Calculated properties

NiPdGe(1 0 0) slab in Pmn2₁, orthorhombic, 7.8 Å thick film by PBEsol -> work function Φ 4.86 eV